optB88-vdW//rev-vdW-DF2 predicts that H loss from cyclo[CH2CH2CH2CH2CH2CH2CHCH]* to the surface, giving cyclo[CH2CH2CH2CHCH2CH2CHCH]* + H*, on Ir(100) (remark: not checked against measurements) has a reaction energy (each species adsorbed separately) of -0.10 eV.
DD-r2SCAN gives a hafnium–oxygen divacancy in monoclinic HfO2 (O site with 3 Hf ligands, mean bond length 2.08 Å, net spin moment 1 μB when the charge is -1 and 0 μB when it is -2) (remark: one charge is never the lowest (negative U); the host also self-traps holes; such values missed their lab check) a vertical emission energy if radiative (hole capture at charge -2) of 0.55 eV and a vertical photoionization energy (hole release from charge -1) of 3.73 eV.
PBEsol gives interstitial vanadium diffusion in cubic GaP (path: the lowest for long-range travel, charge 0) (remark: not checked against measurements) a lowest principal value of the saddle's elastic dipole less the ground state's orientation average (positive if it expands the crystal) of 1.7 eV, a middle principal value of the saddle's elastic dipole less the ground state's orientation average (positive if it expands the crystal) of 6.2 eV and a highest principal value of the saddle's elastic dipole less the ground state's orientation average (positive if it expands the crystal) of 6.2 eV.
PBEsol predicts that wurtzite GaN co-doped with Be (12.5% of cation sites) and Ge (12.5% of cation sites) (fully relaxed, single Ga36Be6Ge6N48 SQS, single domain) (remark: not checked against measurements) has a piezoelectric constant e33 of 0.62 C/m², a piezoelectric constant e31 of -0.37 C/m², a piezoelectric constant e15 of -0.25 C/m² and a piezoelectric constant e31,f of a clamped film of -0.52 C/m².
HSE06 gives H_i near the Si3N4/Al0.25Ga0.75N interfaces (polar faces of Al0.25Ga0.75N) (0.1 Å into the amorphous Si3N4 from interface 2, the N face, (000-1), of Al0.25Ga0.75N against Si3N4, bonded to 1 N at charge +1, bonded to 1 Si at charge -1, Fermi level at the VBM of Al0.25Ga0.75N, against H2 molecules) (remark: one site in one model; not checked against measurements) a formation energy (charge +1) of -3.44 eV and a formation energy (charge -1) of 2.93 eV.
DD-r2SCAN gives a Be-for-Al substitution paired with a Ca-for-Al substitution in wurtzite AlN (#186) (ground-state configuration in each charge state) (remark: not checked against measurements) a transition level above valence band (0/-1) of 1.25 eV, a pressure coefficient of the transition level's height above the valence band (0/-1) of 9 meV/GPa and a pressure coefficient of the transition level's depth below the conduction band (0/-1) of 35 meV/GPa.
r2SCAN on r2SCAN+rVV10 geometries gives O-doped 2H-MoS2 (P63/mmc) with 2.08% of S sites substituted (7.7×10²⁰ cm⁻³) (ordered uncharged dopants in a bulk layered crystal, r2SCAN+rVV10-optimized lattice of the undoped material, spin-orbit effects ignored) (remark: the same calculation in HSE06 missed its lab check; other states lie between the host-like edges) a theoretical change in the band gap on doping (between the host-like band edges) of 0.013 eV.
TASK on r2SCAN+rVV10 geometries predicts that F-doped 2H-MoS2 (P63/mmc) with 1% of S sites substituted (3.7×10²⁰ cm⁻³) (layered bulk, q = 0 dopants in a periodic supercell, cell fixed at the host r2SCAN+rVV10 lattice, dopant site m, spin-orbit coupling not included) (remark: not checked against measurements; another form is close in energy, and other methods may prefer it; the conduction band edge is ill-defined) has a shift on doping of the lowest level into which the conduction band edge splits (majority spin) of -0.066 eV, a spectral weight of the lowest level into which the conduction band edge splits (majority spin) of 20 %, a shift on doping of the second-lowest level into which the conduction band edge splits (majority spin) of -0.022 eV, a spectral weight of the second-lowest level into which the conduction band edge splits (majority spin) of 31 %, a shift on doping of the third-lowest level into which the conduction band edge splits (majority spin) of 0.023 eV and a spectral weight of the third-lowest level into which the conduction band edge splits (majority spin) of 33 %.
DD-r2SCAN predicts that a Li-for-Ga substitution paired with an O-for-N substitution in wurtzite GaN (#186) (overall spin moment 1 μB when the defect charge is 0, 0 μB when it is -1) (remark: from an extrapolated curve; such barriers missed their lab check, and real ones can be far lower) has a Marcus capture barrier (electron capture at charge 0) of 1.16 eV, a classical capture barrier from the configuration-coordinate curves (hole capture at charge -1) of 0.05 eV and a Marcus capture barrier (hole capture at charge -1) of 0.02 eV.
rev-vdW-DF2 predicts that cyclo[CCCHCHCH]* on Co/Si-terminated CoSi2(110) (remark: the surface itself rearranges) has a net Bader charge on the adsorbate of -1.57 e, a work function change on adsorption (one adsorbate per 1.21 nm²) of -0.49 eV and a highest harmonic wavenumber of the adsorbate of 3134 cm-1.
HSE06 predicts that substitutional In paired with substitutional N in diamond-cubic Ge (at the measured lattice, charge 0, C3v symmetry, local vibrational mode: the 2nd highest of 2) has a harmonic wavenumber (64-site cell, one k-point) of 423 cm-1.
PBEsol gives diffusion of the pair of substitutional B and a vacancy on Si sites along the (101) twin boundary in MnP-type NiSi (remark: not checked against measurements) a segregation energy from the same defect in bulk NiSi (negative if bound) of -0.06 eV.
B3LYP-D4/C-PCM predicts that the second intermediate (Int2) in aqueous F⁻ cleavage of the Zr-O bond in the Zr(OH)3-OZr(OH)3 ZrO2 cluster model (2 further explicit waters, etchant at 1 mol/L, a path on which the metal first binds the new group; at this point: with the bond whole and a new group other than water on the metal) has a Zr-O distance (bond to the leaving group) of 2.186 Å, a Zr-F distance (new bond) of 2.041 Å and an angle between the new bond and the bond to the leaving group of 84 degrees.
HSE06-D3(BJ)//r2SCAN+rVV10 predicts that the reaction N2H4 → NHNH2* + H* (dissociative adsorption) on bare GaAs(110) surface (1.35 nm² simulation cell) (remark: not checked against measurements) has an adsorption energy before reaction (negative if bound) of -1.44 eV and a reaction energy (from the separated reactants to the product) of -0.50 eV.
r2SCAN+rVV10 gives the etch step *TiCl2 + *O + HF(g) + H2O(g) → *TiCl2-F + *O-H + H2O(g), where F is shared with Ti (HF splitting its H-F bond over TiCl2 and O, with H2O as the proton's relay) on chlorine-terminated rutile TiO2 (110) facet with 2.6 bridging and 2.6 singly coordinated Cl per nm² (site with four Ti–O bonds (1.83, 1.84, 1.96, 2.01 Å) and two Ti–Cl bonds (2.47, 2.50 Å) on one Ti in the starting structure, 1.15 nm² per cell) (remark: includes the strain of a crowded layer; sensitive to the slab's thickness; the saddle covers only a later part of the step) a Ti-F distance at the transition state (a bond that the reaction forms) of 2.04 Å, a O-H distance at the transition state (a bond that the reaction forms, shorter of two) of 0.98 Å, a O-H distance at the transition state (a bond that the reaction forms, longer of two) of 1.43 Å, a F-H distance at the transition state (a bond that the reaction breaks) of 1.98 Å, a O-H distance at the transition state (a bond that the reaction breaks) of 1.10 Å and a lower bound on the transition state's imaginary frequency of 154 cm-1.
LAK on r2SCAN geometries gives an O atom (neighbours In at 2.11 Å (which has 5 O), In at 2.14 Å (6 O), In at 2.18 Å (5 O); 3.76 Å from the defect) at an O vacancy with one H 2.5 Å away (charge -1; as H on metal; the missing O was bonded to 3 In; the metals nearest to the vacant site are In at 1.7 Å, In at 2.0 Å, In at 2.5 Å, In at 3.3 Å and In at 4.0 Å) in amorphous In2O3 (a-In2O3) (remark: such values missed their lab check; a learned potential made the glass; it may ionize in a larger cell; metals trap two of the electrons, and in HSE06 such forms are almost never as stable as charge +1) a quadrupole coupling C_Q of ¹⁷O of 4.54 MHz and a field-gradient asymmetry η of 0.54.
r2SCAN predicts that an O atom (bonded to 1 In and 2 Ga; to 2 In and 2 Ga without the defect; 3.01 Å from the defect) at an O vacancy holding one H (charge -1; as H on metal; the missing O was bonded to 3 In; nearest metals In at 1.8 Å, In at 2.3 Å, In at 2.5 Å, Zn at 2.9 Å and Ga at 3.0 Å) in In-Ga-Zn oxide (amorphous, 2:3:1 metal atomic ratio) (remark: not checked against measurements; a learned potential made the glass; metals trap two of the electrons, and in HSE06 such forms are almost never as stable as charge +1; without the cell's charged background, about 0.2 eV higher per unit of positive charge; with the core hole its sign may differ) has an initial-state O 1s binding-energy shift (relative to its element's mean in the defect-free film) of 0.41 eV and an initial-state O 1s binding-energy shift (relative to the same atom without the defect) of -0.18 eV.
r2SCAN predicts that Si interstitial at the Si-core 90° basal Shockley partial dislocation in SiC (#186) (4H polytype, Burgers vector 1/3⟨1-100⟩, line along ⟨11-20⟩, glide plane (0001), core structure: glide set, with the single-period reconstruction, one defect per 12.3 Å of line) (remark: not checked against measurements) has a transition level above the bulk valence band (+2/0, at the core) of 1.04 eV, a transition level above the bulk valence band (0/-1, at the core) of 1.42 eV, a transition level above the bulk valence band (+3/+2, in the bulk) of 0.53 eV and a transition level above the bulk valence band (+2/0, in the bulk) of 1.80 eV.
HISS gives a Si vacancy in zircon-type ZrSiO4 (net spin moment: 1 μB for charge -1, 0 μB for charge -2, metastable defect configuration for charge -1) (remark: one charge is never the lowest (negative U); this method missed its lab check) a transition level above valence band (-1/-2) of 3.58 eV and a transition level below conduction band (-1/-2) of 3.83 eV.
LDA predicts that HfO2 + 12.5 at.% Tm (cation basis), orthorhombic Pbca, antipolar, with 3.12% of O sites empty to balance the dopant charge (fully relaxed, single Hf28Tm4O62 SQS) (remark: not checked against measurements) has a shortest edge of the pseudocubic cell of 4.991 Å, a middle edge of the pseudocubic cell of 5.055 Å and a longest edge of the pseudocubic cell of 5.189 Å.
optB88-vdW//rev-vdW-DF2 gives Ru(CO)4 adsorbed on CO-precovered Ru(0001) with 7.9 CO per nm² (periodic surface cell of 1.02 square nanometres) (remark: the same calculation in rev-vdW-DF2 missed its lab check on clean surfaces; a ligand is bound by another atom than usual) an adsorption energy (negative if bound) of -3.22 eV.
r2SCAN predicts that Se-doped 3C-SiC (F-43m) with 6.25% of the C sites substituted (3.0×10²¹ cm⁻³) (neutral dopants in a periodic supercell, undoped r2SCAN lattice parameters, without SOC) (remark: the same calculation in HSE06 missed its lab check) has a theoretical change in the band gap (undoped host with as many electrons in jellium) of -0.056 eV, an optical effective mass (undoped host with as many electrons in jellium) of 0.461 m_e and a unscreened plasma energy (undoped host with as many electrons in jellium) of 4.25 eV.
r2SCAN predicts that GaSb (#216) (uniaxial tension along [111] superimposed on a constant hydrostatic pressure of 4 GPa, other stress components relaxed, stress and strain relative to the hydrostatic state) has a transverse strain (perpendicular to the load and to [1-10], at 1% tensile strain) of -0.2 %, a transverse strain (perpendicular to the load and to [1-10], at 2.5% tensile strain) of -0.6 %, a transverse strain (perpendicular to the load and to [1-10], at 5% tensile strain) of -1.0 %, a transverse strain (perpendicular to the load and to [1-10], at 7.5% tensile strain) of -1.4 %, a transverse strain (perpendicular to the load and to [1-10], at 10% tensile strain) of -1.8 % and a transverse strain (perpendicular to the load and to [1-10], at 12.5% tensile strain) of -2.1 %.
r2SCAN gives an O atom (bonded to 3 Ga; 3.65 Å from the defect) at interstitial H (charge -1; as a hydroxyl; nearest metals Ga at 2.5 Å, Ga at 2.5 Å, Ga at 2.7 Å, Ga at 3.2 Å and Ga at 3.2 Å) in amorphous Ga2O3 (remark: not checked against measurements; a learned potential made the glass; metals trap two of the electrons; without the cell's charged background, about 0.2 eV higher per unit of positive charge; with the core hole its sign may differ) an initial-state O 1s binding-energy shift (relative to its element's mean in the defect-free film) of -0.09 eV and an initial-state O 1s binding-energy shift (relative to the same atom without the defect) of -0.09 eV.